Simulation summary

Compound & Case & Functional & Remark & Result \\
\hline
silanol-terminated SiO2 (α-cristobalite, (101) face) with 4.9 single ≡Si–OH sites per nm² & surface O atom (bonded to Si, and to Cu of the adsorbate; 0.4 Å below the adsorbate-free surface's top heavy atom) beside the adsorbed product of the step O-H* + Cu(dmap)2 → O-Cu(dmap)* + Hdmap (dmap = 1-dimethylamino-2-propoxo), coverage 0.61 per nm² & HSE06 ΔSCF on r2SCAN+rVV10 geometries & its lab check passed, but had no case like this; the product may have lower forms & EB(O 1s) (adsorbate-free surface E_vac = 0, calibrated to one experimental line) 536.24 eV; O 1s core-level shift with respect to the substrate line -1.71 eV \\
ferroelectric Pca2_1 HfO2(001) film sandwiched between Mo(110) electrodes under short-circuit conditions & 8 cation planes thick, bcc Mo strained to fit the film, abrupt single-domain model, polarization counted from cubic fluorite, with 1/2 O added and 1/2 H added for each outermost cation at its top interface, polarized away from the top interface & RPBE on r2SCAN+rVV10 geometries & the same calculation in HSE06 missed its lab check & electron barrier Φe at the interface with negative bound polarization charge 1.79 eV; electron Schottky barrier height with polarization pointing toward the interface 2.20 eV; φBp at the interface where P points from the electrode into the film 2.79 eV; hole injection barrier at the electrode to which the polarization points 2.37 eV \\